Computed values

WAu3 [Pmmm]
functional: SCAN
remark: doubtful: it includes the strain energy of another functional's geometry
E_f: 0.34 eV atom⁻¹

BeZnO2 [I-42d]
functional: r²SCAN
E_f: -2.29 eV atom⁻¹

ScMnRhPt [F-43m]
functional: HSE06
E_f: -1.07 eV atom⁻¹

ZrGe [Fm-3m]
functional: SCAN
E_f: -0.85 eV atom⁻¹

B4AlP3As2 [R3m]
functional: GGA-PBEsol
E_f: -0.16 eV atom⁻¹

CoPdSn2 [P-3m1]
functional: LDA
E_f: -0.35 eV atom⁻¹

CdSn2Se2Te [P3m1]
functional: r2SCAN+SOC
remark: doubtful: it includes the strain energy of another functional's geometry
E_f: -0.40 eV atom⁻¹

PbSi5C4Ge2 [P3m1]
functional: vdW-DF-cx
remark: doubtful: it includes the strain energy of another functional's geometry
E_f: 0.46 eV atom⁻¹

L12 NbCo3
functional: RPA@r2SCAN
E_f: -0.07 eV atom⁻¹
measured: NbCo3 (phase not stated): formation enthalpy = -14.1 kcal/mol (298 K)

LaPtSi3 [I4mm]
functional: PET-OMAD-S (machine-learned potential)
E_f: -0.90 eV atom⁻¹

SnBiO2Cl [I4mm]
functional: LDA
E_f: -1.58 eV atom⁻¹

Sr4Cd [Pm-3m]
functional: WC
E_f: 0.09 eV atom⁻¹